We ran HSE06 on r²SCAN geometries on a Ga atom (bonded to 4 O; 2.86 Å from the defect) at an O vacancy with one H 2.5 Å away (charge -1; as H on metal; the missing O was bonded to 1 Ga and 2 Zn; the metals nearest to the vacant site are Ga at 1.6 Å, Zn at 1.7 Å, Zn at 2.2 Å, Ga at 2.9 Å and Ga at 3.3 Å) in a-GaZnO (Ga:Zn = 1:1) (remark: such values missed their lab check; a learned potential made the glass; metals trap two of the electrons; the sign means little, as η is near 1) and found that its ⁷¹Ga QCC (C_Q) is 23.1 MHz.
We ran HSE06 on r²SCAN geometries on a Ga atom (with a share of the trapped electrons; neighbours O at 1.88, 1.92 and 1.93 Å; nearest metal Ga at 2.78 Å; 1.42 Å from the defect) at an O vacancy (charge 0; the missing O was bonded to 3 Ga; nearest metals Ga at 1.4 Å, Ga at 1.7 Å, Ga at 2.5 Å, Ga at 3.3 Å and Ga at 3.4 Å) in amorphous Ga2O3 (a-Ga2O3) (remark: such values missed their lab check; a learned potential made the glass) and found that its ⁷¹Ga QCC (C_Q) is -23.8 MHz and its quadrupolar asymmetry parameter η_Q is 0.22.
We ran DFT-r2SCAN on a Ga atom (bonded to 4 O; 2.71 Å from the defect) at an O vacancy (charge +2; the missing O was bonded to 1 In and 2 Zn; nearest metals Zn at 2.0 Å, In at 2.2 Å, Zn at 2.4 Å, Ga at 2.7 Å and Ga at 2.7 Å) in amorphous InGaZnO4 (a-InGaZnO4) (remark: such values missed their lab check; a learned potential made the glass) and found that its ⁷¹Ga QCC (C_Q) is 25.7 MHz and its quadrupolar asymmetry parameter η_Q is 0.45.
We ran DFT-r2SCAN on a Ga atom (bonded to 4 O; 3.56 Å from the defect) at an O vacancy with one H 2.2 Å away (charge -1; as H on metal; the missing O was bonded to 2 Ga and 1 Zn; the metals nearest to the vacant site are Ga at 1.6 Å, Ga at 1.7 Å, Zn at 2.4 Å, Ga at 3.0 Å and Ga at 3.1 Å) in a-GaZnO (Ga:Zn = 5:1) (remark: such values missed their lab check; a learned potential made the glass; metals trap two of the electrons) and found that its ⁷¹Ga QCC (C_Q) is -12.2 MHz and its quadrupolar asymmetry parameter η_Q is 0.84.